Simulation summary

Crystal & Symmetry & Theory & Remark & Magnetization M [μ_B/atom] \\
\hline
YCa₂SiO & Pnma & r2SCAN & - & 0.00 \\
NaSi₂ & P3̄m1 & r2SCAN & - & 0.00 \\
W₃ZrO₈ & P3m1 & r²SCAN+U & - & 0.00 \\
CaNd6Sc7Te14 & R-3 & r2SCAN & 4f moments left out & 0.00 \\
La₄B₆O₁₅ & C2/c & r2SCAN & - & 0.00 \\
Ir₃Te₄ & R3̄m & rev-vdW-DF2 & - & 0.00 \\
BiThSb & P4/nmm & r²SCAN+rVV10 & - & 0.00 \\
BiPo3Te2 & P-3m1 & r²SCAN+D4 & - & 0.00 \\